| Compound | System | Theory | Remark | Optical (-2 → -1) transition level above the o-Hf₀.₅Zr₀.₅O₂ VBM [eV] | Franck-Condon shift in the final state of the -2 → -1 charge transition [eV] | Offset ΔQ of the potential energy minima in the configuration coordinate diagram, -1/-2 [amu^½ Å] |
|---|---|---|---|---|---|---|
| H interstitial near the o-Hf₀.₅Zr₀.₅O₂(100)/a-Al₂O₃ interface | 1.4 Å into the orthorhombic Hf0.5Zr0.5O2 from interface 1, bonded to 1 O + 1 Zr at charge +1, bonded to 2 Hf + 1 Zr at charge -2 | HSE | one site in one model; one charge is only metastable; this method missed its lab check; includes rebonding | 4.72 | 1.18 | 9.0 |